Crystal; Space group; Method; Heat of formation [eV/atom]
AuSn4Sb; Cmcm; r²SCAN; 0.1
Sr3Ni4Cu2P6; Immm, no. 71; r²SCAN; -0.8